Computed values

We ran RPBE//r²SCAN+rVV10 on the etch step *GaCl + HCl(g) → *GaCl-Cl + H (on 1 P), where Cl is shared with Ga (HCl splitting its H-Cl bond; once the site has reacted with 1 HCl) on bare GaP(110) surface (in-plane supercell area: 1.25 nm2) (remark: not checked against measurements) and found that its adsorption energy before reaction (negative if bound) is -0.17 eV and its reaction energy (from the separated reactants to the product) is -0.20 eV.

We ran RPBE//rev-vdW-DF2 on the bond scission of adsorbed CH3NH that gives CH2NH* and H* on platinum (111) (remark: not checked against measurements) and found that its reaction energy (each species adsorbed separately) is 0.00 eV.

When Sn on Ga's site next to Zn on Ga's site in beta-Ga2O3 [C2/m] (in its lowest form at each charge) is calculated with HSEsol (remark: the supercell may bias an open shell's anisotropy; not checked against measurements), the slope of the formation energy with tensile biaxial strain in the (001) plane (charge +1, Fermi level at the valence band top) is -146 meV/% and the slope of the formation energy with tensile strain under uniaxial stress along [100] (charge +1, Fermi level at the valence band top) is -19 meV/%.

We ran r²SCAN on HSE06 geometries on the Hf–O complex (Hf_Zr–O_i) in monoclinic ZrO2 [P2_1/c] (charge +1, spin 1/2, about C1 symmetry, nucleus: Zr with 8 O at 2.10 to 2.30 Å, 2.19 Å from the atom with the most spin) (remark: this charge is never the stable one; the isotropic part is numerically unsure by about 3 MHz; the isotropic part lacks core polarization; in a test radical the isotropic part was over 25% off the all-electron value) and found that its isotropic ⁹¹Zr hyperfine coupling a is 8.44 MHz.

We ran HSE06 on the Zn interstitial (Zn_i) in alpha-TeO2 [P4_12_12] (using elemental reference phases for the atomic chemical potentials) (remark: a lower state may be missing; not checked against measurements) and found that its formation energy with Fermi level at valence band top (charge -2) is 7.04 eV.

We ran G0W0@ωB97X-D3(BJ)//ωB97X-D3(BJ) on gaseous CF2ClBr (name: bromochlorodifluoromethane) and found that its binding energy of occupied level 1 (counted from the highest, with levels of like energy grouped) is 11.6 eV, its binding energy of occupied level 2 (counted from the highest, with levels of like energy grouped) is 13.0 eV, its binding energy of occupied level 3 (counted from the highest, with levels of like energy grouped) is 13.0 eV, its binding energy of occupied level 4 (counted from the highest, with levels of like energy grouped) is 13.9 eV, its binding energy of occupied level 5 (counted from the highest, with levels of like energy grouped) is 16.1 eV and its binding energy of occupied level 6 (counted from the highest, with levels of like energy grouped) is 16.1 eV.

We ran HSE06 on Bi on the Hf site (BiHf) in monoclinic HfO2 (charge 0, spin 1/2, about C1 symmetry, nucleus: O with 3 Hf at 2.15 to 2.23 Å and 1 Bi at 2.29 Å, 2.29 Å from the atom with the most spin) (remark: this charge is never the stable one) and found that its net p spin on the atom (in its PAW sphere) is 0.075 electrons.

We ran RPBE on an unsaturated Ge bond with Ge_2Si back-bonds near the SiO2/Si0.25Ge0.75(001) interface, Si0.25Ge0.75 being strain-free (0.5 Å into the Si0.25Ge0.75 from interface 2, total charge 0, reaction: Ge-H → H in one of that atom's back bonds) (remark: one path at one site in one model; the products have a lower arrangement; the same calculation in HSE06 missed its lab check) and found that its reverse barrier is 0.09 eV and its reaction energy (final less initial state) is 1.15 eV.

We ran HSE06 ΔSCF on r²SCAN+rVV10 geometries on an N atom (bonded to 3 H, and to Si of the surface; donating 2 H bonds to Cl) of intact adsorbed NH3 on Si0.5Ge0.5(100)-(2×1):Cl with one Cl per dimer atom (surface coverage 0.82 nm⁻²) (remark: one random arrangement of the alloy) and found that its core-level N 1s binding energy (from the vacuum level of the adsorbate-free surface, calibrated to one measured line) is 405.66 eV.

We ran r²SCAN on the In-doped Σ3(110) twist grain boundary in bcc molybdenum (one solute per 0.84 nm² of boundary area) (remark: not checked against measurements) and found that its free-surface segregation energy from a substitutional site in bulk Mo (negative if bound) (solute left where the cleavage finds it) is -2.18 eV.

We ran rev-vdW-DF2 on the TS for inward diffusion of H at Rh(100) (10.4 at./nm² of adsorbed H (6 per simulation cell), path linking the weakest-bound atom's most stable surface and subsurface (to 2.15 Å depth) sites, others as surface spectators) (remark: the saddle leads to a state with another adatom moved) and found that its height of H above the clean surface's top atoms is -1.07 Å, its distance from H to the nearest Rh is 1.64 Å, its distance from H to the nearest other H of the layer is 2.82 Å and its Bader charge of H is -0.07 e.

We ran rev-vdW-DF2//r²SCAN+rVV10 on GaN(0001) at θ(F) = 0.75 ML with respect to top-layer Ga, with 3.8 × 10¹⁴ HF cm⁻² adsorbed (in-plane supercell area: 1.05 nm2) (remark: a rebuilt layer, which a real surface needn't reach; the polar slab has an unscreened field) and found that its shift of the vacuum level from the unmodified surface (against the potential deep in the slab) is -0.77 eV.